Computed values

formula & case & theory & total spin population on the atoms of the first reactant \\
\hline
intermediate of the gas-phase ligand exchange Co(Me-amd)2 + Al(CH3)3 → Co(Me-amd)(CH3) + Al(Me-amd)(CH3)2 & quartet, with both the old and the new bonds; Me-amd: N,N'-dimethylacetamidinate & ωB97X-D3(BJ) & 2.88 \\
TS of the silylation VCl$_4$(g) + Si$_2$Cl$_6$(g) → V(SiCl$_3$)Cl$_3$(g) + SiCl$_4$(g) & S = 1/2 pathway & ωB97X-D3(BJ) & 1.10 \\